Computed values

Crystal	Space group	Functional	Electron occupation of the 4s subshell per gallium atom	Centroid of the occupied Ga 4s PDOS (EF = 0) [eV]	Electron occupation of the 4p subshell per gallium atom	Centroid of the occupied Ga 4p PDOS (EF = 0) [eV]
La2Ir5Ga4	Fmmm	DFT (r2SCAN)	1.1	-7.17	2.1	-3.47